Simulation summary

Formula & Symmetry & Case & Theory & Remark & Result \\
\hline
monoclinic ordered In$_{0.5}$Al$_{1.5}$O$_3$ & Cm, monoclinic & (100) biaxial strain, ε = -1.5% & PET-OMat-S (machine-learned potential) & - & E$_{strain}$ 4.258 meV/atom; average in-plane stress (σ$_{xx}$ + σ$_{yy}$)/2 (tensile > 0) -4.181 GPa \\
monoclinic Ba$_2$LaNbS$_6$ & C2/m, monoclinic & (001) biaxial strain, ε = +1.6% & PET-OMAD-S (machine-learned potential) & - & E$_{strain}$ 1.757 meV/atom; average in-plane stress (σ$_{xx}$ + σ$_{yy}$)/2 (tensile > 0) 0.644 GPa \\
GeSi3O8 & P2/m & -1.2% uniaxial strain along [100] & rigid-ion Morse (force field) & - & E$_{strain}$ 1.390 meV/atom; applied uniaxial stress (σ > 0 for tension) -4.382 GPa \\
rhombohedral GaAlAsSb & R3m, rhombohedral & (0001) biaxial strain, ε = -0.8% & MACE-MPA-0 (machine-learned potential) & - & E$_{strain}$ 1.319 meV/atom; average in-plane stress (σ$_{xx}$ + σ$_{yy}$)/2 (tensile > 0) -1.013 GPa \\
Mo2ReS3Se3 & - & sheet, +0.75% biaxial strain in its plane & PET-MAD-S 1.6 (machine-learned potential) & - & E$_{strain}$ 1.542 meV/atom; average in-plane stress (tensile positive) 1.056 N/m \\
ScGaMgO4 & R3m & +4.5% biaxial strain in the (10-10) plane & GGA-PBE & - & E$_{strain}$ 31.84 meV/atom; average in-plane stress (σ$_{xx}$ + σ$_{yy}$)/2 (tensile > 0) 9.641 GPa \\
AlN & F-43m & -1% uniaxial strain along [001] & CHGNet 0.3.0+D3(BJ) (machine-learned potential) & - & E$_{strain}$ 0.389 meV/atom; applied uniaxial stress (σ > 0 for tension) -0.916 GPa \\
orthorhombic TiMo$_3$S$_4$Se$_4$ & Pmm2, orthorhombic & (010) biaxial strain, ε = +3% & DFT-LDA & - & E$_{strain}$ 23.44 meV/atom; average in-plane stress (σ$_{xx}$ + σ$_{yy}$)/2 (tensile > 0) 6.576 GPa \\
monoclinic ordered Sn$_{0.25}$Ge$_{0.75}$O$_2$ & P2, monoclinic & uniaxially strained by -1% along [001] & GGA-PBEsol & - & E$_{strain}$ 1.022 meV/atom; applied uniaxial stress (σ > 0 for tension) -3.048 GPa \\
KSrCO3F & P-6m2 & +4.5% uniaxial strain along [0001] & GGA-PBEsol & - & E$_{strain}$ 8.008 meV/atom; applied uniaxial stress (σ > 0 for tension) 3.572 GPa \\
ScVMo2 & P2/m & +3% biaxial strain in the (010) plane, other dimensions held & PET-MAD-S 1.6 (machine-learned potential) & - & E$_{strain}$ 29.42 meV/atom; average in-plane stress (σ$_{xx}$ + σ$_{yy}$)/2 (tensile > 0) 9.010 GPa \\
orthorhombic LuSc$_2$N$_3$ & Immm, orthorhombic & uniaxially strained by +0.8% along [001] & WC & - & E$_{strain}$ 0.913 meV/atom; applied uniaxial stress (σ > 0 for tension) 3.044 GPa \\
β-Sn & I41/amd & -1% biaxial strain in the (001) plane & GFN1-xTB (tight binding) & - & E$_{strain}$ 3.784 meV/atom; average in-plane stress (σ$_{xx}$ + σ$_{yy}$)/2 (tensile > 0) -2.798 GPa \\
orthorhombic BaPbZr$_2$O$_6$ & Pmm2, orthorhombic & uniaxially strained by -1% along [010] & SevenNet-0 (machine-learned potential) & - & E$_{strain}$ 0.941 meV/atom; applied uniaxial stress (σ > 0 for tension) -1.996 GPa \\
monoclinic In$_4$Al$_2$N$_5$P & Cm, monoclinic & (001) biaxial strain, ε = +2.4% & PET-OMAD-S (machine-learned potential) & - & E$_{strain}$ 12.47 meV/atom; average in-plane stress (σ$_{xx}$ + σ$_{yy}$)/2 (tensile > 0) 5.409 GPa \\
trigonal CoAg$_2$Cu$_5$ & P3m1, trigonal & uniaxially strained by -0.75% along [1-100] & EAM (force field) & - & E$_{strain}$ 0.159 meV/atom; applied uniaxial stress (σ > 0 for tension) -0.526 GPa \\
tetragonal Pb$_2$HfTiO$_6$ & I4mm, tetragonal & (100) biaxial strain, ε = +2% & r²SCAN & doubtful & E$_{strain}$ 7.056 meV/atom \\
monoclinic ordered Hf$_{0.5}$Ti$_{0.5}$O$_2$ & P2$_1$, monoclinic & +3% strain along the [001] axis, no transverse cell relaxation & r²SCAN & doubtful & E$_{strain}$ 8.252 meV/atom \\
hexagonal close-packed Ir & - & (11-20) biaxial strain, ε = -1.5% & GFN1-xTB (tight binding) & - & E$_{strain}$ 7.990 meV/atom; average in-plane stress (σ$_{xx}$ + σ$_{yy}$)/2 (tensile > 0) -6.068 GPa \\
orthorhombic ordered Hf$_{0.25}$Zr$_{0.75}$O$_2$ & Amm2, orthorhombic & (001) biaxial strain, ε = -2% & PET-MAD-S 1.6+D3(BJ) (machine-learned potential) & - & E$_{strain}$ 16.72 meV/atom; average in-plane stress (σ$_{xx}$ + σ$_{yy}$)/2 (tensile > 0) -12.39 GPa \\
tetragonal TiCo$_2$Ta & P4/mmm, tetragonal & applied [001]–[110] shear of +1.2% & SevenNet-0 (machine-learned potential) & doubtful: it relaxed to a cell whose proportions differ from the given one's by over 8% & E$_{strain}$ 0.257 meV/atom; stress in shear 0.493 GPa \\
AuCu3-type ThSn$_3$ & Pm-3m, cubic & (001) biaxial strain, ε = -2% & PET-MAD-S 1.6 (machine-learned potential) & - & E$_{strain}$ 3.846 meV/atom; average in-plane stress (σ$_{xx}$ + σ$_{yy}$)/2 (tensile > 0) -1.406 GPa \\
orthorhombic In$_4$PAs$_2$Sb & Amm2, orthorhombic & uniaxially strained by -0.8% along [010] & GFN1-xTB (tight binding) & - & E$_{strain}$ 0.177 meV/atom; applied uniaxial stress (σ > 0 for tension) -0.209 GPa \\
monoclinic LiAg$_7$O$_4$ & C2/m, monoclinic & (100) in-plane biaxial strain of +3%, no out-of-plane cell relaxation & GGA-PBEsol & doubtful & E$_{strain}$ 14.01 meV/atom \\